First-principles data

| Formula | Symmetry | System | Theory | Result |
|---|---|---|---|---|
| O6 Si2 Zr1 | C222, orthorhombic | under uniaxial strain of -3% in the [010] direction, other dimensions fixed | PET-OMat-S (machine-learned potential) | energy relative to the unstrained cell 6.017 meV/atom; uniaxial stress, positive in tension -3.606 GPa |
| S3 Se1 Sn2 | Pmc21, orthorhombic | uniaxial strain ε = +1% along [010] | SevenNet-0+D3(BJ) (machine-learned potential) | energy relative to the unstrained cell 0.592 meV/atom; uniaxial stress, positive in tension 0.812 GPa |
| 21R-SiC | - | uniaxial strain ε = +4.5% along [1-100] | SevenNet-l3i5 (machine-learned potential) | energy relative to the unstrained cell 21.41 meV/atom; uniaxial stress, positive in tension 14.80 GPa |
| Al3 As4 Ga1 | P-43m, cubic | under biaxial strain of -0.75% in the (111) plane | revPBE+D3(BJ) | energy relative to the unstrained cell 0.466 meV/atom; mean in-plane stress, positive in tension -1.384 GPa |